Computed values

## Mo₄Se₅S₃ in Cm, neutral v_{Se} (site 2 of 5), 24-atom supercell, referenced to the pure elements
r2SCAN+D3(BJ) results
ΔEf: 2.99 eV

## platinum palladium selenide PtPdSe₄ in P2₁/c, (0 0 1) surface plane, slab thickness = 8.9 Å
DFT-PBEsol results
surface formation energy: 0.59 J m⁻²

## Zn2SO in P3m1
DFT-PBE results
theoretical VBM–CBM gap: 0.00 eV
experiment: ZnO0.5S0.5 (alloy): band gap = 2.6 eV (film)

## Al₂AsSb in P3m1, neutral Asᵢ, 48-atom supercell
DFT-PBEsol results
remark: doubtful
net spin magnetic moment per cell: 0.090 μB
largest atomic spin magnetic moment: 0.012 μB